{"compound": "AlAu2In3Sb6", "space_group": "C222", "system": "at the lattice parameters of In3Ga2AlSb6", "method": "HSEsol", "calculated band gap E_g [eV]": 0.0}